First-principles data

Formula  Space group  System  Functional  Remark  Surface energy per unit area [J/m2]
Pt7LuSr2P3  I-4m2, tetragonal  (116) surface  r2SCAN meta-GGA  -  1.07
Ni2Hf2Si3  Cmcm, orthorhombic  (112) surface, NM calculation  r2SCAN meta-GGA  -  1.62
Sc3Zr2In3  P63/mcm  (10-12) surface  r2SCAN meta-GGA  -  1.31
Sc4CoPt  I422  (101) surface  r2SCAN meta-GGA  -  1.41
Al4YLa  F-43m, cubic  (210) surface  r2SCAN meta-GGA  -  1.31
Y2NiIn2Sn4  Cmmm  (010) surface, no spin  r2SCAN meta-GGA  -  0.77
Sc6GeSe5  C2/m, monoclinic  (131) surface  r2SCAN meta-GGA  -  0.60
B2 FeCo  Pm-3m  (211) surface  r2SCAN meta-GGA  -  2.92
Sc4O  Cmce, orthorhombic  (221) surface  r2SCAN+rVV10  -  1.39
Ga3O7As  R3m, rhombohedral  (10-11) surface  r2SCAN+rVV10  may be polar  1.57
TaNiGe  Pnma  (210) surface, no spin  r2SCAN meta-GGA  -  1.97
bismuth niobate  Pbcn, orthorhombic  (110) surface  r2SCAN+rVV10  -  0.59